hexagonal ordered Cs0.75K0.25 (P63/mmc, #194), (20-21) surface plane by r2SCAN+rVV10 => surface energy 0.10 J m-2
trigonal ordered CdSe0.5S0.5 (P3m1, #156), (11-20) surface plane by r2SCAN+rVV10 => VBM depth below vacuum 6.11 eV
Bi2TeS5 (Cmcm) by HSE06 => calculated direct gap E_g^dir 0.78 eV
Ni2Pd (I4/mmm), double counting: fixed, kelvin: 600 by r2SCAN+DMFT at 600 K with a fixed double counting, paramagnetic => PM-state E_gap (DMFT) 0.0 eV
Ba5Nb3O12F (P63/m) by r2SCAN+rVV10 => G 25 GPa, E 67 GPa
tetragonal Ag3GeTe4 (I-42m, #121) by r2SCAN+rVV10 => heat of formation -0.04 eV per atom
orthorhombic TiGaSi (Cmcm, #63) by LDA => calculated bandgap 0.00 eV
hexagonal NaTaS2 (P63/mmc, #194) by r2SCAN => heat of formation -1.37 eV per atom
YGa6 (P4/nbm), (001) surface, slab: large by RPBE => RPBE-calculated sulfur adsorption energy ΔE_S* -0.89 eV
cubic La32N31Se (Pm-3m, #221) by r2SCAN => net magnetic moment μ 0.00 μB per atom
K6Co2O7 (P21/c) by r2SCAN+U => G 19 GPa, E 49 GPa
orthorhombic CoAl4 (Imma, #74), (100) surface plane, NM calculation by r2SCAN => WF 4.52 eV